First-principles data

When NiSn(010) (No. 62) (9.5 Å film) is calculated with DFT-LDA, the electron work function is 4.80 eV. We ran r2SCAN meta-GGA on Nb4V2C3(110) (No. 12) (12.0 Å film) and found that its electron work function is 3.07 eV. We ran vdW-DF-cx on NiCu2(111) (No. 225) (15.9 Å film) and found that its electron work function is 5.17 eV. We ran DFT (PBEsol) on ordered In0.5Ga0.5N(11-20) (No. 166) (6.3 Å film) and found that its electron work function is 4.66 eV.